Relaxed structures from a DFT study of one Nb atom on free-standing monolayer 1H-MoS2 with Nb in place of one Mo

They can include metastable forms and reference structures, such as a clean host or a free molecule. Learned potentials proposed many of the starting structures, and made any amorphous part.

A slab (Mo26Nb2S54, net moment 2 μB), relaxed in r2SCAN+rVV10:
82
Lattice="14.2758 8.2421 0 -14.2758 8.2421 0 0 0 17" pbc="T T F"
S -0.032 1.906 5.94
S -12.656 7.318 5.913
S -9.512 7.308 5.948
S 12.58 7.3 5.896
S 3.151 1.875 5.974
S -4.794 4.59 5.985
S -1.631 4.59 5.988
S 1.557 4.598 5.986
S 4.734 4.583 5.992
S 7.893 4.589 5.98
S -6.369 7.331 5.979
S -3.205 7.338 5.984
S -0.034 7.334 5.986
S 3.14 7.335 5.988
S 6.305 7.338 5.986
S 9.461 7.337 5.976
S -7.964 10.089 5.981
S -4.794 10.078 5.977
S -1.613 10.084 5.977
S 1.555 10.082 5.98
S 4.722 10.086 5.982
S 7.892 10.084 5.986
S 11.065 10.09 5.986
S -3.217 12.814 5.965
S 0.006 12.841 5.972
S 3.11 12.845 5.989
S 6.307 12.825 5.984
Nb -0.053 16.449 7.41
Mo -1.64 2.763 7.545
Mo 1.565 2.771 7.533
Mo -6.381 5.504 7.539
Mo -3.211 5.511 7.544
Mo -0.037 5.502 7.544
Mo 3.142 5.505 7.547
Mo 6.314 5.508 7.544
Mo 9.482 5.503 7.53
Mo -7.957 8.248 7.528
Mo 11.053 8.246 7.525
Mo -11.095 8.267 7.479
Mo -4.792 8.251 7.539
Mo -1.619 8.256 7.539
Mo 1.552 8.253 7.541
Mo 4.722 8.256 7.544
Mo 7.891 8.251 7.542
Mo -6.374 10.999 7.537
Mo -3.207 10.995 7.529
Mo -0.027 11.008 7.53
Mo 3.135 11.002 7.534
Mo 6.306 10.999 7.541
Mo 9.477 11 7.542
Mo -1.616 13.732 7.507
Mo 4.717 13.747 7.533
Mo 1.534 13.8 7.544
Mo 4.744 2.754 7.55
S -0.036 1.854 9.14
S 3.138 1.857 9.148
S -4.799 4.591 9.099
S -1.632 4.596 9.099
S 1.554 4.593 9.098
S 4.736 4.595 9.101
S 7.906 4.589 9.094
S -9.566 7.33 9.076
S -6.381 7.335 9.095
S -3.206 7.345 9.098
S -0.036 7.339 9.097
S 3.137 7.34 9.1
S 6.309 7.34 9.101
S 9.483 7.331 9.092
S -7.943 10.074 9.095
S -4.787 10.085 9.092
S -1.615 10.095 9.089
S 1.551 10.09 9.094
S 4.718 10.092 9.098
S 7.891 10.084 9.098
S 11.053 10.071 9.091
S -3.198 12.827 9.077
S 6.303 12.831 9.093
S -0.036 12.862 9.079
S 3.122 12.85 9.078
S -1.606 15.545 9.075
Nb -12.732 8.244 9.657
S 1.723 14.89 11.104
